First-principles data

Within r²SCAN, orthorhombic Au1 Pd4 (Immm, no. 71) is found to have a spin polarization of the current (negative for minority spin) of 20 %, a smallest principal value of the plasma frequency tensor of 5.16 eV, a largest principal plasma frequency of 5.87 eV, a product of bulk resistivity and electron mean free path of 8.7 10⁻¹⁶ Ω m², a ρλ along the best axis of 7.1 10⁻¹⁶ Ω m² and a ρ0λ along the worst transport axis of 10.1 10⁻¹⁶ Ω m².

ZrTi3Al4 (P4/mmm) was studied in r²SCAN, where its spin polarization of the current (negative for minority spin) equals 0.00 %, its smallest principal value of the plasma frequency tensor equals 3.29 eV, its largest principal plasma frequency equals 4.32 eV, its product of bulk resistivity and electron mean free path equals 12.2 10⁻¹⁶ Ω m², its ρλ along the best axis equals 10.6 10⁻¹⁶ Ω m² and its ρ0λ along the worst transport axis equals 17.3 10⁻¹⁶ Ω m².

TiV2C (P4/nmm) was studied in r²SCAN, where its spin polarization of the current (negative for minority spin) equals 0.00 %, its smallest principal value of the plasma frequency tensor equals 2.04 eV, its largest principal plasma frequency equals 3.17 eV, its product of bulk resistivity and electron mean free path equals 15.7 10⁻¹⁶ Ω m², its ρλ along the best axis equals 12.7 10⁻¹⁶ Ω m² and its ρ0λ along the worst transport axis equals 29.1 10⁻¹⁶ Ω m².

tetragonal Al8 Co1 Ti2 (P4/mmm, no. 123) was studied in r²SCAN, where its spin polarization of the current (negative for minority spin) equals 0.00 %, its smallest principal value of the plasma frequency tensor equals 2.54 eV, its largest principal plasma frequency equals 4.69 eV, its product of bulk resistivity and electron mean free path equals 16.6 10⁻¹⁶ Ω m², its ρλ along the best axis equals 13.1 10⁻¹⁶ Ω m² and its ρ0λ along the worst transport axis equals 36.3 10⁻¹⁶ Ω m².

Within r²SCAN+rVV10, MoSi2-type Ti₂Pd is found to have a spin polarization of the current (negative for minority spin) of 0.00 %, an RMS Fermi velocity vF,rms of 4.77 10⁵ m/s, a smallest principal value of the plasma frequency tensor of 4.00 eV, a product of bulk resistivity and electron mean free path of 11.1 10⁻¹⁶ Ω m², a ρλ along the best axis of 10.0 10⁻¹⁶ Ω m² and a ρ0λ along the worst transport axis of 14.3 10⁻¹⁶ Ω m².

Within r²SCAN, ScHf (Pmma) is found to have a spin polarization of the current (negative for minority spin) of 0.00 %, a smallest principal value of the plasma frequency tensor of 2.91 eV, a largest principal plasma frequency of 3.15 eV, a product of bulk resistivity and electron mean free path of 14.9 10⁻¹⁶ Ω m², a ρλ along the best axis of 13.5 10⁻¹⁶ Ω m² and a ρ0λ along the worst transport axis of 17.2 10⁻¹⁶ Ω m².

cubic N4 Sc3 Ti1 (Pm3̄m, no. 221) was studied in r²SCAN, where its spin polarization of the current (negative for minority spin) equals 0.00 %, its smallest principal value of the plasma frequency tensor equals 4.40 eV, its largest principal plasma frequency equals 4.40 eV, its product of bulk resistivity and electron mean free path equals 17.8 10⁻¹⁶ Ω m², its ρλ along the best axis equals 17.8 10⁻¹⁶ Ω m² and its ρ0λ along the worst transport axis equals 17.8 10⁻¹⁶ Ω m².

tetragonal Au1 Nb1 (P4/nmm, no. 129) was studied in r²SCAN, where its spin polarization of the current (negative for minority spin) equals 0.00 %, its smallest principal value of the plasma frequency tensor equals 2.54 eV, its largest principal plasma frequency equals 3.46 eV, its product of bulk resistivity and electron mean free path equals 16.3 10⁻¹⁶ Ω m², its ρλ along the best axis equals 13.9 10⁻¹⁶ Ω m² and its ρ0λ along the worst transport axis equals 25.4 10⁻¹⁶ Ω m².

Within r²SCAN, orthorhombic Hf1 N1 Zr1 (Cmmm, no. 65) is found to have a spin polarization of the current (negative for minority spin) of 0.00 %, a smallest principal value of the plasma frequency tensor of 3.02 eV, a largest principal plasma frequency of 5.34 eV, a product of bulk resistivity and electron mean free path of 15.2 10⁻¹⁶ Ω m², a ρλ along the best axis of 8.6 10⁻¹⁶ Ω m² and a ρ0λ along the worst transport axis of 27.0 10⁻¹⁶ Ω m².

Within r²SCAN+rVV10, Ba3CdGa (Cmcm) is found to have a spin polarization of the current (negative for minority spin) of 0.00 %, an RMS Fermi velocity vF,rms of 4.28 10⁵ m/s, a smallest principal value of the plasma frequency tensor of 1.41 eV, a product of bulk resistivity and electron mean free path of 31.0 10⁻¹⁶ Ω m², a ρλ along the best axis of 22.1 10⁻¹⁶ Ω m² and a ρ0λ along the worst transport axis of 117.8 10⁻¹⁶ Ω m².

hexagonal Pt2 Sn1 Y1 (P6₃/mmc, no. 194) was studied in r²SCAN, where its spin polarization of the current (negative for minority spin) equals 0.00 %, its smallest principal value of the plasma frequency tensor equals 3.25 eV, its largest principal plasma frequency equals 5.37 eV, its product of bulk resistivity and electron mean free path equals 14.7 10⁻¹⁶ Ω m², its ρλ along the best axis equals 12.1 10⁻¹⁶ Ω m² and its ρ0λ along the worst transport axis equals 25.9 10⁻¹⁶ Ω m².

tetragonal Au1 Mg2 Pd3 (P4/mmm, no. 123) was studied in r²SCAN, where its spin polarization of the current (negative for minority spin) equals 0.00 %, its smallest principal value of the plasma frequency tensor equals 4.54 eV, its largest principal plasma frequency equals 5.71 eV, its product of bulk resistivity and electron mean free path equals 14.4 10⁻¹⁶ Ω m², its ρλ along the best axis equals 12.4 10⁻¹⁶ Ω m² and its ρ0λ along the worst transport axis equals 21.0 10⁻¹⁶ Ω m².

trigonal Ga1 Pd3 Sc2 (P3̄m1, no. 164) was studied in r²SCAN, where its spin polarization of the current (negative for minority spin) equals 0.00 %, its smallest principal value of the plasma frequency tensor equals 4.61 eV, its largest principal plasma frequency equals 5.01 eV, its product of bulk resistivity and electron mean free path equals 11.7 10⁻¹⁶ Ω m², its ρλ along the best axis equals 11.0 10⁻¹⁶ Ω m² and its ρ0λ along the worst transport axis equals 12.1 10⁻¹⁶ Ω m².

Ti4NbIn3 (P4/mmm) was studied in r²SCAN, where its spin polarization of the current (negative for minority spin) equals 0.00 %, its smallest principal value of the plasma frequency tensor equals 1.88 eV, its largest principal plasma frequency equals 2.20 eV, its product of bulk resistivity and electron mean free path equals 33.4 10⁻¹⁶ Ω m², its ρλ along the best axis equals 27.0 10⁻¹⁶ Ω m² and its ρ0λ along the worst transport axis equals 37.9 10⁻¹⁶ Ω m².

Within r²SCAN, monoclinic As1 Rh4 Si3 (Pm, no. 6) is found to have a spin polarization of the current (negative for minority spin) of 0.00 %, a smallest principal value of the plasma frequency tensor of 1.65 eV, a largest principal plasma frequency of 5.16 eV, a product of bulk resistivity and electron mean free path of 26.5 10⁻¹⁶ Ω m², a ρλ along the best axis of 12.4 10⁻¹⁶ Ω m² and a ρ0λ along the worst transport axis of 84.7 10⁻¹⁶ Ω m².

ZrPdSi (Pnma) was studied in r²SCAN, where its spin polarization of the current (negative for minority spin) equals 0.00 %, its smallest principal value of the plasma frequency tensor equals 0.95 eV, its largest principal plasma frequency equals 1.24 eV, its product of bulk resistivity and electron mean free path equals 150.5 10⁻¹⁶ Ω m², its ρλ along the best axis equals 114.7 10⁻¹⁶ Ω m² and its ρ0λ along the worst transport axis equals 188.7 10⁻¹⁶ Ω m².

Within r²SCAN, cubic Al1 C1 Zr3 (Pm3̄m, no. 221) is found to have a spin polarization of the current (negative for minority spin) of 0.00 %, a smallest principal value of the plasma frequency tensor of 3.51 eV, a largest principal plasma frequency of 3.51 eV, a product of bulk resistivity and electron mean free path of 18.6 10⁻¹⁶ Ω m², a ρλ along the best axis of 18.6 10⁻¹⁶ Ω m² and a ρ0λ along the worst transport axis of 18.6 10⁻¹⁶ Ω m².

Within r²SCAN, tetragonal P1 V3 (P4₂/n, no. 86) is found to have a spin polarization of the current (negative for minority spin) of 0.00 %, a smallest principal value of the plasma frequency tensor of 1.73 eV, a largest principal plasma frequency of 1.81 eV, a product of bulk resistivity and electron mean free path of 25.9 10⁻¹⁶ Ω m², a ρλ along the best axis of 24.8 10⁻¹⁶ Ω m² and a ρ0λ along the worst transport axis of 28.4 10⁻¹⁶ Ω m².

Within r²SCAN, MnGe (P213) is found to have a spin polarization of the current (negative for minority spin) of 0.00 %, a smallest principal value of the plasma frequency tensor of 2.05 eV, a largest principal plasma frequency of 2.05 eV, a product of bulk resistivity and electron mean free path of 29.7 10⁻¹⁶ Ω m², a ρλ along the best axis of 29.7 10⁻¹⁶ Ω m² and a ρ0λ along the worst transport axis of 29.7 10⁻¹⁶ Ω m².

Cu3Au-type HfIr₃ was studied in r²SCAN, where its spin polarization of the current (negative for minority spin) equals 0.00 %, its smallest principal value of the plasma frequency tensor equals 5.95 eV, its largest principal plasma frequency equals 5.95 eV, its product of bulk resistivity and electron mean free path equals 8.4 10⁻¹⁶ Ω m², its ρλ along the best axis equals 8.4 10⁻¹⁶ Ω m² and its ρ0λ along the worst transport axis equals 8.4 10⁻¹⁶ Ω m².

Within r²SCAN, orthorhombic Ni1 Pd1 Si2 (Pmc2₁, no. 26) is found to have a spin polarization of the current (negative for minority spin) of 0.00 %, a smallest principal value of the plasma frequency tensor of 4.35 eV, a largest principal plasma frequency of 5.82 eV, a product of bulk resistivity and electron mean free path of 14.2 10⁻¹⁶ Ω m², a ρλ along the best axis of 10.8 10⁻¹⁶ Ω m² and a ρ0λ along the worst transport axis of 19.7 10⁻¹⁶ Ω m².

tetragonal Ba2 Bi1 (I4/mmm, no. 139) was studied in r²SCAN+rVV10, where its spin polarization of the current (negative for minority spin) equals 0.00 %, its RMS Fermi velocity vF,rms equals 3.67 10⁵ m/s, its smallest principal value of the plasma frequency tensor equals 0.52 eV, its product of bulk resistivity and electron mean free path equals 54.6 10⁻¹⁶ Ω m², its ρλ along the best axis equals 37.6 10⁻¹⁶ Ω m² and its ρ0λ along the worst transport axis equals 553.4 10⁻¹⁶ Ω m².

CaBi3O7 (Pnma) was studied in r²SCAN, where its spin polarization of the current (negative for minority spin) equals 0.00 %, its smallest principal value of the plasma frequency tensor equals 0.26 eV, its largest principal plasma frequency equals 2.22 eV, its product of bulk resistivity and electron mean free path equals 52.1 10⁻¹⁶ Ω m², its ρλ along the best axis equals 24.4 10⁻¹⁶ Ω m² and its RMS Fermi velocity vF,rms equals 2.32 10⁵ m/s.

tetragonal Ni1 Rh1 Sn4 (I422, no. 97) was studied in r²SCAN, where its spin polarization of the current (negative for minority spin) equals 0.00 %, its smallest principal value of the plasma frequency tensor equals 4.08 eV, its largest principal plasma frequency equals 4.89 eV, its product of bulk resistivity and electron mean free path equals 17.6 10⁻¹⁶ Ω m², its ρλ along the best axis equals 16.0 10⁻¹⁶ Ω m² and its ρ0λ along the worst transport axis equals 21.8 10⁻¹⁶ Ω m².